Compound	System	Functional	Remark	E$_{a}$ [eV]
methylated a-SiO$_{2}$ (SiOCH model) with 2.8 Si-CH$_{3}$ and 1.4 OH per nm²	reaction CH3O3S* + H* → MeSO3H at a full inhibitor layer of methanesulfonic acid (bound by MeSO3H + OH* → CH3SO3* + H2O; 0.7 per nm²), 1.45 nm² supercell	optB88-vdW//r2SCAN+rVV10	r2SCAN+rVV10 missed its lab check on layers' densities and losses; a lower path may exist; one patch of a glass that a learned potential made; the products lie above the transition state; the saddle may be that of another motion; the slab may have a lower form	1.05